DFT results

intermetallic TaIr [Pmma, no. 51], (111) surface orientation, [01-1] transport direction, no grain boundaries, purely diffuse surface scattering | PBEsol + a Boltzmann size-effect model (remark: not checked against measurements; its bulk resistivity comes from a calculation that missed its lab check; the lattice has imaginary phonons at 295 K in one or more functionals) | electrical resistivity as a 5 nm thin film at 295 K 36.9 uOhm cm | electrical resistivity as a 10 nm thin film at 295 K 31.0 uOhm cm | electrical resistivity as a 20 nm thin film at 295 K 28.2 uOhm cm